First-principles data

* GeO₂-covered Ge(001), Ge atom (bonded to 3 O at 1.76 Å and 1 Ge at 2.42 Å; 0.3 Å into the amorphous GeO2 from the interface) in a stack: HSE06 hybrid DFT (remark: one small model of the interface) net charge on Ge from ground-state IAO population analysis 1.30 e